compound & space group & case & method & result \\
\hline
wurtzite-derived Mg2N3Sb & Cmc21, orthorhombic & - & AMSET without the carriers' screening of phonons (r²SCAN's bands fitted to HSE06's, with spin-orbit coupling) & p-type carrier mobility at 600 K computed with AMSET 7 cm²/Vs; peak thermoelectric power factor (PF) for holes calculated with AMSET at 600 K 3.8 μW/(cm K²); Seebeck coefficient calculated with AMSET at 600 K and a hole concentration of 10¹⁹ cm⁻³ 425 μV/K; figure of merit zT at 600 K and optimal hole doping, using an assumed value of κl 0.20; AMSET hole mobility along the second-best axis at 600 K 2 cm²/Vs; hole POP scattering rate at 600 K (undoped crystal) 136.8 per ps \\
hexagonal AsP2Sr3 & P-62m, hexagonal & - & AMSET without the carriers' screening of phonons (r²SCAN's bands fitted to HSE06's, with spin-orbit coupling) & p-type carrier mobility at 600 K computed with AMSET 13 cm²/Vs; peak thermoelectric power factor (PF) for holes calculated with AMSET at 600 K 5.4 μW/(cm K²); Seebeck coefficient calculated with AMSET at 600 K and a hole concentration of 10¹⁹ cm⁻³ 348 μV/K; figure of merit zT at 600 K and optimal hole doping, using an assumed value of κl 0.25; AMSET hole mobility along the second-best axis at 600 K 10 cm²/Vs; hole POP scattering rate at 600 K (undoped crystal) 189.3 per ps \\
ZnIn2GeN4 & I-42m & - & AMSET without the carriers' screening of phonons (r²SCAN's bands fitted to HSE06's, with spin-orbit coupling) & p-type carrier mobility at 600 K computed with AMSET 13 cm²/Vs; peak thermoelectric power factor (PF) for holes calculated with AMSET at 600 K 19.8 μW/(cm K²); Seebeck coefficient calculated with AMSET at 600 K and a hole concentration of 10¹⁹ cm⁻³ 482 μV/K; figure of merit zT at 600 K and optimal hole doping, using an assumed value of κl 0.71; AMSET hole mobility along the second-best axis at 600 K 12 cm²/Vs; hole POP scattering rate at 600 K (undoped crystal) 120.5 per ps \\
rhombohedral Br3IrTe6 & R-3c, rhombohedral & - & AMSET without the carriers' screening of phonons (r²SCAN's bands fitted to HSE06's, with spin-orbit coupling) & p-type carrier mobility at 600 K computed with AMSET 8 cm²/Vs; peak thermoelectric power factor (PF) for holes calculated with AMSET at 600 K 5.7 μW/(cm K²); Seebeck coefficient calculated with AMSET at 600 K and a hole concentration of 10¹⁹ cm⁻³ 391 μV/K; figure of merit zT at 600 K and optimal hole doping, using an assumed value of κl 0.28; AMSET hole mobility along the second-best axis at 600 K 7 cm²/Vs; hole POP scattering rate at 600 K (undoped crystal) 234.1 per ps \\
rhombohedral scandium indium sulfide Sc3InS6 & R3, rhombohedral & - & AMSET without the carriers' screening of phonons (r²SCAN's bands fitted to HSE06's, with spin-orbit coupling) & p-type carrier mobility at 600 K computed with AMSET 7 cm²/Vs; peak thermoelectric power factor (PF) for holes calculated with AMSET at 600 K 6.6 μW/(cm K²); Seebeck coefficient calculated with AMSET at 600 K and a hole concentration of 10¹⁹ cm⁻³ 405 μV/K; figure of merit zT at 600 K and optimal hole doping, using an assumed value of κl 0.28; AMSET hole mobility along the second-best axis at 600 K 6 cm²/Vs; hole POP scattering rate at 600 K (undoped crystal) 220.8 per ps \\
Ga2SiS & I-42d & temperature: 600, carriers: holes, doping: 19 & AMSET, without screening, in r²SCAN with spin-orbit coupling & p-type carrier mobility at 600 K computed with AMSET 22 cm²/Vs; Seebeck coefficient calculated with AMSET at 600 K and a hole concentration of 10¹⁹ cm⁻³ 535 μV/K; peak thermoelectric power factor (PF) for holes calculated with AMSET at 600 K 51.0 μW/(cm K²) \\
tetragonal copper indium gallium telluride Cu2InGaTe4 & I-4, tetragonal & - & AMSET without the carriers' screening of phonons (r²SCAN's bands fitted to HSE06's, with spin-orbit coupling) & p-type carrier mobility at 600 K computed with AMSET 93 cm²/Vs; peak thermoelectric power factor (PF) for holes calculated with AMSET at 600 K 27.1 μW/(cm K²); Seebeck coefficient calculated with AMSET at 600 K and a hole concentration of 10¹⁹ cm⁻³ 351 μV/K; figure of merit zT at 600 K and optimal hole doping, using an assumed value of κl 0.92; AMSET hole mobility along the second-best axis at 600 K 89 cm²/Vs; hole POP scattering rate at 600 K (undoped crystal) 36.3 per ps \\
AgHgSI & P212121 & - & AMSET without the carriers' screening of phonons (r²SCAN's bands fitted to HSE06's, with spin-orbit coupling) & p-type carrier mobility at 600 K computed with AMSET 0.0 cm²/Vs; peak thermoelectric power factor (PF) for holes calculated with AMSET at 600 K 1.5 μW/(cm K²); Seebeck coefficient calculated with AMSET at 600 K and a hole concentration of 10¹⁹ cm⁻³ 575 μV/K; figure of merit zT at 600 K and optimal hole doping, using an assumed value of κl 0.09; AMSET hole mobility along the second-best axis at 600 K 0.0 cm²/Vs; hole POP scattering rate at 600 K (undoped crystal) 1066.8 per ps \\
RuSe2 & Pa-3 & - & AMSET without the carriers' screening of phonons (r²SCAN's bands fitted to HSE06's, with spin-orbit coupling) & p-type carrier mobility at 600 K computed with AMSET 8 cm²/Vs; peak thermoelectric power factor (PF) for holes calculated with AMSET at 600 K 73.3 μW/(cm K²); Seebeck coefficient calculated with AMSET at 600 K and a hole concentration of 10¹⁹ cm⁻³ 691 μV/K; figure of merit zT at 600 K and optimal hole doping, using an assumed value of κl 2.44; AMSET hole mobility along the second-best axis at 600 K 8 cm²/Vs; hole POP scattering rate at 600 K (undoped crystal) 53.9 per ps \\
stannite Cu2CdSiTe4 & I-42m & - & AMSET without the carriers' screening of phonons (r²SCAN's bands fitted to HSE06's, with spin-orbit coupling) & p-type carrier mobility at 600 K computed with AMSET 91 cm²/Vs; peak thermoelectric power factor (PF) for holes calculated with AMSET at 600 K 26.3 μW/(cm K²); Seebeck coefficient calculated with AMSET at 600 K and a hole concentration of 10¹⁹ cm⁻³ 352 μV/K; figure of merit zT at 600 K and optimal hole doping, using an assumed value of κl 0.88; AMSET hole mobility along the second-best axis at 600 K 85 cm²/Vs; hole POP scattering rate at 600 K (undoped crystal) 38.9 per ps \\
hexagonal Ba3C3N3Rh & P63/m, hexagonal & - & AMSET without the carriers' screening of phonons (r²SCAN's bands fitted to HSE06's, with spin-orbit coupling) & p-type carrier mobility at 600 K computed with AMSET 1 cm²/Vs; peak thermoelectric power factor (PF) for holes calculated with AMSET at 600 K 4.5 μW/(cm K²); Seebeck coefficient calculated with AMSET at 600 K and a hole concentration of 10¹⁹ cm⁻³ 539 μV/K; figure of merit zT at 600 K and optimal hole doping, using an assumed value of κl 0.24; AMSET hole mobility along the second-best axis at 600 K 1 cm²/Vs; hole POP scattering rate at 600 K (undoped crystal) 582.5 per ps \\
β-FeSi2 & - & temperature: 600, carriers: holes, doping: 19 & AMSET, without screening, in r²SCAN with spin-orbit coupling & p-type carrier mobility at 600 K computed with AMSET 40 cm²/Vs; Seebeck coefficient calculated with AMSET at 600 K and a hole concentration of 10¹⁹ cm⁻³ 393 μV/K; peak thermoelectric power factor (PF) for holes calculated with AMSET at 600 K 21.4 μW/(cm K²) \\
tetragonal BeCu2GeTe4 & I-4, tetragonal & - & AMSET without the carriers' screening of phonons (r²SCAN's bands fitted to HSE06's, with spin-orbit coupling) & p-type carrier mobility at 600 K computed with AMSET 260 cm²/Vs; Seebeck coefficient calculated with AMSET at 600 K and a hole concentration of 10¹⁹ cm⁻³ 339 μV/K; AMSET hole mobility along the second-best axis at 600 K 245 cm²/Vs; hole POP scattering rate at 600 K (undoped crystal) 13.6 per ps; POP share of the total hole scattering rate at 600 K (pure crystal) 81 %; AMSET electrical conductivity at 600 K for a hole concentration of 10¹⁹ cm⁻³ 237 S/cm \\
CdI2-type Br2Mg & P-3m1, trigonal & - & AMSET without the carriers' screening of phonons (r²SCAN's bands fitted to HSE06's, with spin-orbit coupling) & p-type carrier mobility at 600 K computed with AMSET 2 cm²/Vs; peak thermoelectric power factor (PF) for holes calculated with AMSET at 600 K 2.7 μW/(cm K²); Seebeck coefficient calculated with AMSET at 600 K and a hole concentration of 10¹⁹ cm⁻³ 437 μV/K; figure of merit zT at 600 K and optimal hole doping, using an assumed value of κl 0.13; AMSET hole mobility along the second-best axis at 600 K 1 cm²/Vs; hole POP scattering rate at 600 K (undoped crystal) 573.6 per ps \\
AgZnGaS3 & Cm & - & AMSET without the carriers' screening of phonons (r²SCAN's bands fitted to HSE06's, with spin-orbit coupling) & p-type carrier mobility at 600 K computed with AMSET 7 cm²/Vs; peak thermoelectric power factor (PF) for holes calculated with AMSET at 600 K 7.0 μW/(cm K²); Seebeck coefficient calculated with AMSET at 600 K and a hole concentration of 10¹⁹ cm⁻³ 464 μV/K; figure of merit zT at 600 K and optimal hole doping, using an assumed value of κl 0.35; AMSET hole mobility along the second-best axis at 600 K 3 cm²/Vs; hole POP scattering rate at 600 K (undoped crystal) 231.0 per ps \\
orthorhombic S3TeZn4 & Pmn21, orthorhombic & - & AMSET without the carriers' screening of phonons (r²SCAN's bands fitted to HSE06's, with spin-orbit coupling) & p-type carrier mobility at 600 K computed with AMSET 10 cm²/Vs; peak thermoelectric power factor (PF) for holes calculated with AMSET at 600 K 5.7 μW/(cm K²); Seebeck coefficient calculated with AMSET at 600 K and a hole concentration of 10¹⁹ cm⁻³ 382 μV/K; figure of merit zT at 600 K and optimal hole doping, using an assumed value of κl 0.26; AMSET hole mobility along the second-best axis at 600 K 6 cm²/Vs; hole POP scattering rate at 600 K (undoped crystal) 177.9 per ps \\
chalcopyrite AgGaS2 & - & - & AMSET without the carriers' screening of phonons (r²SCAN's bands fitted to HSE06's, with spin-orbit coupling) & p-type carrier mobility at 600 K computed with AMSET 7 cm²/Vs; peak thermoelectric power factor (PF) for holes calculated with AMSET at 600 K 10.2 μW/(cm K²); Seebeck coefficient calculated with AMSET at 600 K and a hole concentration of 10¹⁹ cm⁻³ 472 μV/K; figure of merit zT at 600 K and optimal hole doping, using an assumed value of κl 0.42; AMSET hole mobility along the second-best axis at 600 K 6 cm²/Vs; hole POP scattering rate at 600 K (undoped crystal) 187.2 per ps \\
defect chalcopyrite CdAl2Se4 & I-4 & - & AMSET without the carriers' screening of phonons (r²SCAN's bands fitted to HSE06's, with spin-orbit coupling) & p-type carrier mobility at 600 K computed with AMSET 3 cm²/Vs; peak thermoelectric power factor (PF) for holes calculated with AMSET at 600 K 7.3 μW/(cm K²); Seebeck coefficient calculated with AMSET at 600 K and a hole concentration of 10¹⁹ cm⁻³ 522 μV/K; figure of merit zT at 600 K and optimal hole doping, using an assumed value of κl 0.36; AMSET hole mobility along the second-best axis at 600 K 3 cm²/Vs; hole POP scattering rate at 600 K (undoped crystal) 286.5 per ps \\
chalcopyrite AlCuTe2 & - & - & AMSET without the carriers' screening of phonons (r²SCAN's bands fitted to HSE06's, with spin-orbit coupling) & p-type carrier mobility at 600 K computed with AMSET 63 cm²/Vs; peak thermoelectric power factor (PF) for holes calculated with AMSET at 600 K 23.7 μW/(cm K²); Seebeck coefficient calculated with AMSET at 600 K and a hole concentration of 10¹⁹ cm⁻³ 378 μV/K; figure of merit zT at 600 K and optimal hole doping, using an assumed value of κl 0.80; AMSET hole mobility along the second-best axis at 600 K 61 cm²/Vs; hole POP scattering rate at 600 K (undoped crystal) 45.6 per ps \\
Na2Ga2GeS6 & Fdd2 & - & AMSET without the carriers' screening of phonons (r²SCAN's bands fitted to HSE06's, with spin-orbit coupling) & p-type carrier mobility at 600 K computed with AMSET 1 cm²/Vs; peak thermoelectric power factor (PF) for holes calculated with AMSET at 600 K 0.9 μW/(cm K²); Seebeck coefficient calculated with AMSET at 600 K and a hole concentration of 10¹⁹ cm⁻³ 476 μV/K; figure of merit zT at 600 K and optimal hole doping, using an assumed value of κl 0.05; AMSET hole mobility along the second-best axis at 600 K 1 cm²/Vs; hole POP scattering rate at 600 K (undoped crystal) 553.7 per ps \\
tetragonal copper magnesium tin telluride Cu2MgSnTe4 & I-42m, tetragonal & temperature: 600, carriers: holes, doping: 19 & AMSET, without screening, in r²SCAN with spin-orbit coupling & p-type carrier mobility at 600 K computed with AMSET 84 cm²/Vs; Seebeck coefficient calculated with AMSET at 600 K and a hole concentration of 10¹⁹ cm⁻³ 294 μV/K; peak thermoelectric power factor (PF) for holes calculated with AMSET at 600 K 26.8 μW/(cm K²) \\
orthorhombic AlCdSbSe & Pmn21, orthorhombic & temperature: 600, bands: hse06, carriers: holes, doping: 19 & AMSET without the carriers' screening of phonons (r²SCAN's bands fitted to HSE06's, with spin-orbit coupling) & p-type carrier mobility at 600 K computed with AMSET 47 cm²/Vs; AMSET hole mobility along the second-best axis at 600 K 26 cm²/Vs; POP share of the total hole scattering rate at 600 K (pure crystal) 92 %; hole POP scattering rate at 600 K (undoped crystal) 94.4 per ps; hole drift mobility μ computed using AMSET at a carrier density of 10¹⁹ cm⁻³ and 600 K 37 cm²/Vs; AMSET electrical conductivity at 600 K for a hole concentration of 10¹⁹ cm⁻³ 59 S/cm \\
Ga2SiSe & I-42d & - & AMSET without the carriers' screening of phonons (r²SCAN's bands fitted to HSE06's, with spin-orbit coupling) & p-type carrier mobility at 600 K computed with AMSET 41 cm²/Vs; peak thermoelectric power factor (PF) for holes calculated with AMSET at 600 K 46.8 μW/(cm K²); Seebeck coefficient calculated with AMSET at 600 K and a hole concentration of 10¹⁹ cm⁻³ 452 μV/K; figure of merit zT at 600 K and optimal hole doping, using an assumed value of κl 1.19; AMSET hole mobility along the second-best axis at 600 K 42 cm²/Vs; hole POP scattering rate at 600 K (undoped crystal) 63.5 per ps \\
RbK2Ag3As2 & R-3m & temperature: 600, bands: hse06, carriers: holes, doping: 19 & AMSET without the carriers' screening of phonons (r²SCAN's bands fitted to HSE06's, without spin-orbit coupling) & p-type carrier mobility at 600 K computed with AMSET 8 cm²/Vs; AMSET hole mobility along the second-best axis at 600 K 9 cm²/Vs; POP share of the total hole scattering rate at 600 K (pure crystal) 95 %; hole POP scattering rate at 600 K (undoped crystal) 242.6 per ps; hole drift mobility μ computed using AMSET at a carrier density of 10¹⁹ cm⁻³ and 600 K 7 cm²/Vs; AMSET electrical conductivity at 600 K for a hole concentration of 10¹⁹ cm⁻³ 11 S/cm \\